{"formula": "TiCo4Au", "sg": "F-43m", "case": "platinum-on-gold substitution, on 1 of 4 sublattice sites", "xc": "PBEsol", "remark": "doubtful: two programs disagree under PBEsol", "net spin moment of the cell [μB]": 18.89}